Relaxed structures from a DFT study of CHF3 adsorbed on fluorinated bixbyite Y2O3(111), with 3.1 bridging F per nm²

They can include metastable forms and reference structures, such as a clean host or a free molecule. Learned potentials proposed many of the starting structures, and made any amorphous part.

A slab (CF15HO66Y48), relaxed in r2SCAN+rVV10 with the first 43 atoms held:
131
Lattice="14.9658 0 0 -7.4829 12.9608 0 0 0 26" pbc="T T F"
F 4.047 0.017 5.001
F 12.923 3.493 5
F 5.474 9.456 5.006
F 0.049 6.609 5.212
F -1.782 9.61 5.212
F 1.732 9.696 5.212
O 3.622 6.319 5.573
O -3.82 6.661 5.574
O 0.197 12.935 5.573
O 10.936 0.109 5.799
O 9.258 3.16 5.781
O 2.113 3.43 5.799
O 5.593 3.358 5.781
O 7.597 6.435 5.781
O 9.4 9.412 5.8
Y -1.974 5.538 6.064
Y 3.67 8.479 6.064
Y -1.698 11.896 6.064
Y 3.773 2.04 6.223
Y 7.346 2.067 6.154
Y 11.31 2.242 6.223
Y 9.499 5.325 6.154
Y 5.602 5.561 6.154
Y 7.366 8.671 6.223
Y 0 8.637 6.348
Y 1.764 5.469 6.401
Y -3.626 8.694 6.401
Y 1.86 11.75 6.401
Y 0.272 2.369 6.498
Y -5.563 11.536 6.499
Y 5.291 12.004 6.497
O 1.866 0.789 6.745
O 13.347 1.215 6.743
O 7.237 10.947 6.746
O 5.519 0.789 7.097
O 11.52 4.381 7.097
O -0.263 4.499 7.071
O 5.409 7.783 7.095
O 3.713 10.479 7.072
O -3.451 10.934 7.072
O -1.658 7.551 7.281
O 1.77 7.746 7.28
O -0.112 10.617 7.281
O 7.582 2.317 8.298
O 5.7 5.232 8.298
O 9.165 5.404 8.298
O 11.042 1.948 8.46
O 3.651 2.42 8.46
O 7.755 8.584 8.459
O 2.036 5.147 8.616
O -4.042 8.62 8.617
O 2.005 12.147 8.617
O 0.25 2.143 8.72
O -5.749 11.668 8.721
O 5.499 12.101 8.72
Y 2.118 0.931 9.098
Y 13.098 1.363 9.097
Y 7.233 10.657 9.098
Y 5.636 1.332 9.187
Y 10.991 4.211 9.187
Y 5.821 7.41 9.186
Y 0.004 4.322 9.301
Y 7.483 4.318 9.345
Y -3.739 10.791 9.302
Y 3.734 10.799 9.302
Y 9.149 1.227 9.452
Y 3.973 4.42 9.452
Y 1.872 7.272 9.507
Y 9.326 7.306 9.452
Y -2.119 7.699 9.508
Y 0.246 10.942 9.508
O -0.247 6.49 9.878
O 1.983 9.498 9.878
O -1.737 9.925 9.878
O 4.03 0.009 9.998
O 12.941 3.481 9.996
O 5.478 9.462 9.997
O 7.214 0.061 10.169
O 11.303 6.213 10.168
O 3.93 6.679 10.168
O 5.792 3.221 10.373
O 9.277 3.402 10.373
O 7.377 6.33 10.373
O 13.192 0.878 11.33
O 1.65 1.093 11.331
O 7.606 10.981 11.331
O 9.564 0.858 11.54
O 0.274 4.149 11.532
O 3.446 4.245 11.54
O 9.438 7.85 11.54
O -4.024 10.644 11.533
O 3.749 11.119 11.533
O 1.63 7.42 11.831
O -1.87 7.834 11.831
O 0.239 10.658 11.832
Y -0.261 6.27 12.111
Y 2.18 9.595 12.112
Y -1.919 10.047 12.112
Y -1.757 3.164 12.202
Y 5.618 9.853 12.203
Y -3.862 12.896 12.203
Y 7.483 12.958 12.257
Y 3.65 6.389 12.398
Y -3.774 6.601 12.399
Y 0.123 12.924 12.399
Y 9.366 3.069 12.522
Y 5.46 3.311 12.522
Y 7.622 6.573 12.522
Y 11.306 0.155 12.551
Y 1.966 3.088 12.551
Y 9.176 9.709 12.552
O -2.104 5.206 12.811
O 4.023 8.531 12.811
O -1.92 12.175 12.811
O 7.368 2.195 12.889
O 9.378 5.28 12.889
O 5.701 5.479 12.889
O 3.809 1.961 13.063
O 11.361 2.314 13.063
O 7.279 8.677 13.064
F -0.053 2.03 13.403
F 5.748 11.895 13.404
F -5.696 11.987 13.404
F 2.017 5.157 13.62
F -4.024 8.63 13.62
F 2.006 12.127 13.621
F -0.201 7.398 14.596
F 1.173 9.083 14.596
F -0.973 9.431 14.596
C 0 8.637 15.071
H 0 8.637 16.159

A slab (CF15HO66Y48), relaxed in r2SCAN+rVV10 with the first 43 atoms held:
131
Lattice="14.9658 0 0 -7.4829 12.9608 0 0 0 26" pbc="T T F"
F 4.047 0.017 5.001
F 12.923 3.493 5
F 5.474 9.456 5.006
F 0.049 6.609 5.212
F -1.782 9.61 5.212
F 1.732 9.696 5.212
O 3.622 6.319 5.573
O -3.82 6.661 5.574
O 0.197 12.935 5.573
O 10.936 0.109 5.799
O 9.258 3.16 5.781
O 2.113 3.43 5.799
O 5.593 3.358 5.781
O 7.597 6.435 5.781
O 9.4 9.412 5.8
Y -1.974 5.538 6.064
Y 3.67 8.479 6.064
Y -1.698 11.896 6.064
Y 3.773 2.04 6.223
Y 7.346 2.067 6.154
Y 11.31 2.242 6.223
Y 9.499 5.325 6.154
Y 5.602 5.561 6.154
Y 7.366 8.671 6.223
Y 0 8.637 6.348
Y 1.764 5.469 6.401
Y -3.626 8.694 6.401
Y 1.86 11.75 6.401
Y 0.272 2.369 6.498
Y -5.563 11.536 6.499
Y 5.291 12.004 6.497
O 1.866 0.789 6.745
O 13.347 1.215 6.743
O 7.237 10.947 6.746
O 5.519 0.789 7.097
O 11.52 4.381 7.097
O -0.263 4.499 7.071
O 5.409 7.783 7.095
O 3.713 10.479 7.072
O -3.451 10.934 7.072
O -1.658 7.551 7.281
O 1.77 7.746 7.28
O -0.112 10.617 7.281
O 7.579 2.32 8.299
O 5.697 5.233 8.3
O 9.166 5.407 8.3
O 11.038 1.947 8.459
O 3.651 2.424 8.463
O 7.758 8.583 8.46
O 2.039 5.15 8.617
O -4.037 8.617 8.619
O 2.001 12.149 8.616
O 0.25 2.141 8.717
O -5.749 11.667 8.719
O 5.498 12.1 8.718
Y 2.118 0.931 9.096
Y 13.097 1.363 9.094
Y 7.233 10.658 9.092
Y 5.634 1.336 9.189
Y 10.99 4.21 9.187
Y 5.823 7.408 9.186
Y 0.001 4.322 9.295
Y 7.482 4.319 9.348
Y -3.737 10.791 9.301
Y 3.729 10.8 9.299
Y 9.145 1.228 9.453
Y 3.972 4.424 9.462
Y 1.876 7.279 9.509
Y 9.331 7.307 9.458
Y -2.108 7.694 9.515
Y 0.242 10.944 9.51
O -0.235 6.486 9.888
O 1.976 9.505 9.875
O -1.738 9.92 9.887
O 4.03 0.01 9.994
O 12.936 3.478 9.99
O 5.477 9.462 9.988
O 7.21 0.062 10.172
O 11.311 6.214 10.175
O 3.934 6.685 10.181
O 5.789 3.226 10.377
O 9.275 3.404 10.373
O 7.379 6.332 10.377
O 13.192 0.874 11.326
O 1.647 1.089 11.326
O 7.607 10.979 11.326
O 9.56 0.858 11.539
O 0.268 4.123 11.507
O 9.445 7.847 11.549
O -4.029 10.648 11.525
O 3.752 11.119 11.528
O 3.445 4.258 11.557
O 1.642 7.436 11.83
O -1.84 7.827 11.848
O 0.231 10.658 11.841
Y -0.226 6.244 12.123
Y 2.172 9.609 12.121
Y -1.93 10.039 12.116
Y -1.758 3.159 12.196
Y 5.627 9.859 12.183
Y -3.861 12.896 12.201
Y 7.482 12.956 12.255
Y 3.639 6.397 12.41
Y -3.755 6.599 12.405
Y 0.118 12.923 12.405
Y 11.303 0.157 12.546
Y 1.955 3.08 12.541
Y 9.364 3.071 12.523
Y 5.457 3.317 12.528
Y 7.626 6.574 12.526
Y 9.181 9.711 12.551
O -2.087 5.202 12.808
O 4.036 8.548 12.842
O -1.924 12.17 12.809
O 7.364 2.197 12.887
O 9.386 5.282 12.889
O 5.696 5.489 12.9
O 3.805 1.963 13.055
O 11.359 2.314 13.055
O 7.28 8.681 13.064
F -0.055 2.025 13.398
F 5.747 11.888 13.402
F -5.697 11.986 13.399
F 1.879 5.171 13.543
F -3.98 8.665 13.589
F 2.019 12.125 13.609
F 1.73 9.177 14.643
H 3.68 8.982 15.121
F 2.634 7.277 15.205
C 2.708 8.594 15.418
F 2.393 8.84 16.681

A slab (CF15HO66Y48), relaxed in r2SCAN+rVV10 with the first 43 atoms held:
131
Lattice="14.9658 0 0 -7.4829 12.9608 0 0 0 26" pbc="T T F"
F 4.047 0.017 5.001
F 12.923 3.493 5
F 5.474 9.456 5.006
F 0.049 6.609 5.212
F -1.782 9.61 5.212
F 1.732 9.696 5.212
O 3.622 6.319 5.573
O -3.82 6.661 5.574
O 0.197 12.935 5.573
O 10.936 0.109 5.799
O 9.258 3.16 5.781
O 2.113 3.43 5.799
O 5.593 3.358 5.781
O 7.597 6.435 5.781
O 9.4 9.412 5.8
Y -1.974 5.538 6.064
Y 3.67 8.479 6.064
Y -1.698 11.896 6.064
Y 3.773 2.04 6.223
Y 7.346 2.067 6.154
Y 11.31 2.242 6.223
Y 9.499 5.325 6.154
Y 5.602 5.561 6.154
Y 7.366 8.671 6.223
Y 0 8.637 6.348
Y 1.764 5.469 6.401
Y -3.626 8.694 6.401
Y 1.86 11.75 6.401
Y 0.272 2.369 6.498
Y -5.563 11.536 6.499
Y 5.291 12.004 6.497
O 1.866 0.789 6.745
O 13.347 1.215 6.743
O 7.237 10.947 6.746
O 5.519 0.789 7.097
O 11.52 4.381 7.097
O -0.263 4.499 7.071
O 5.409 7.783 7.095
O 3.713 10.479 7.072
O -3.451 10.934 7.072
O -1.658 7.551 7.281
O 1.77 7.746 7.28
O -0.112 10.617 7.281
O 7.579 2.318 8.301
O 5.692 5.232 8.302
O 9.165 5.405 8.3
O 11.036 1.946 8.459
O 3.649 2.425 8.465
O 7.759 8.582 8.46
O 2.039 5.151 8.618
O -4.036 8.614 8.618
O 2 12.151 8.615
O 0.249 2.139 8.717
O -5.749 11.669 8.72
O 5.501 12.101 8.715
Y 2.116 0.933 9.102
Y 13.096 1.362 9.091
Y 7.233 10.656 9.095
Y 5.63 1.338 9.189
Y 10.987 4.209 9.185
Y 5.824 7.41 9.187
Y 0.007 4.318 9.298
Y 7.48 4.319 9.346
Y -3.738 10.789 9.298
Y 3.736 10.803 9.295
Y 9.144 1.227 9.457
Y 3.967 4.425 9.471
Y 1.872 7.285 9.508
Y 9.332 7.305 9.459
Y -2.106 7.688 9.516
Y 0.239 10.944 9.508
O -0.233 6.478 9.889
O 1.981 9.516 9.875
O -1.74 9.915 9.882
O 4.027 0.01 9.994
O 12.936 3.48 9.983
O 5.479 9.46 9.992
O 7.207 0.061 10.173
O 11.313 6.209 10.175
O 3.929 6.687 10.174
O 5.786 3.228 10.377
O 9.274 3.401 10.376
O 7.381 6.331 10.375
O 13.186 0.872 11.321
O 1.643 1.103 11.342
O 7.606 10.979 11.325
O 9.556 0.854 11.549
O 0.27 4.11 11.517
O 9.451 7.842 11.55
O -4.03 10.644 11.517
O 3.767 11.13 11.515
O 3.435 4.265 11.572
O 1.629 7.469 11.819
O -1.836 7.82 11.847
O 0.221 10.652 11.836
Y -0.21 6.238 12.128
Y 2.182 9.634 12.108
Y -1.939 10.031 12.112
Y -1.768 3.161 12.183
Y 5.623 9.855 12.199
Y -3.862 12.896 12.202
Y 7.48 12.953 12.251
Y 3.64 6.42 12.397
Y -3.749 6.596 12.404
Y 0.109 12.916 12.402
Y 11.308 0.151 12.544
Y 9.363 3.067 12.526
Y 5.461 3.322 12.527
Y 7.63 6.572 12.525
Y 9.182 9.711 12.547
Y 1.96 3.088 12.578
O -2.08 5.199 12.819
O 4.017 8.555 12.817
O -1.928 12.161 12.815
O 7.364 2.193 12.891
O 9.39 5.277 12.892
O 5.696 5.496 12.89
O 3.822 1.96 13.036
O 11.358 2.308 13.065
O 7.284 8.678 13.056
F -0.113 2.016 13.413
F 5.75 11.899 13.405
F -5.696 11.973 13.385
F 1.844 5.276 13.512
F -3.964 8.673 13.581
F 2.019 12.046 13.575
F 1.781 3.014 15.201
F 1.457 0.889 15.55
H 0.043 2.269 15.882
C 1.114 2.104 15.973
F 1.54 2.264 17.221
